First-principles data

crystal & case & method & local spin population from Voronoi analysis [electrons] \\
\hline
c-Si & complex formed by a germanium substitutional and nitrogen at an interstitial site, charge 0, spin 1/2, about Cs symmetry, nucleus: Si with 1 N at 1.73 Å and 3 Si at 2.29 to 2.66 Å, with the most spin & PBEsol on HSE06 geometries & 0.297 \\